r²SCAN, static, by perturbation theory gives NaAsS2 in #9 a powder-averaged static d of 27.15 pm/V and a largest static d for like polarisations of 62.78 pm/V.
r²SCAN, static, by perturbation theory predicts that K2MoO3(TeO3) in R3m has a powder-averaged static d of 13.10 pm/V and a largest static d for like polarisations of 17.20 pm/V.
r²SCAN, static, by perturbation theory predicts that SrNaP in #189 has a powder-averaged static d of 11.95 pm/V and a largest static d for like polarisations of 17.31 pm/V.
r²SCAN, static, by perturbation theory gives NbMoO5Br in Cm a powder-averaged static d of 20.09 pm/V and a largest static d for like polarisations of 31.00 pm/V.
r²SCAN, static, by perturbation theory predicts that Tl2WO6Te in #160 has a powder-averaged static d of 9.43 pm/V and a largest static d for like polarisations of 12.43 pm/V.
r²SCAN, static, by perturbation theory gives Li2CaGeO4 (lithium calcium germanate) in #121 a powder-averaged static d of 0.65 pm/V and a largest static d for like polarisations of 0.89 pm/V.
r²SCAN, static, by perturbation theory gives Li2BaGeO4 in I-42m a powder-averaged static d of 1.30 pm/V and a largest static d for like polarisations of 1.78 pm/V.
r²SCAN, static, by perturbation theory predicts that Pb2ZrTiO6 (PZT 50/50) in #146 has a powder-averaged static d of 7.89 pm/V and a largest static d for like polarisations of 14.01 pm/V.